Ga₂ZnIr₃ [P4/mmm] by MACE-MPA-0 (machine-learned potential) (remark: without LO-TO splitting) → highest-frequency Γ mode without LO–TO splitting 219 cm⁻¹
TiMoSiC₃ [P3m1] by r2SCAN (remark: without LO-TO splitting) → highest-frequency Γ mode without LO–TO splitting 776 cm⁻¹